Calculated properties

We ran r2SCAN on TaAgCo$_{2}$ [P4/mmm] (remark: doubtful) and found that its mean density of states in a window of roughly ±0.2 eV centred on E$_{F}$ is 0.150 states/eV per atom.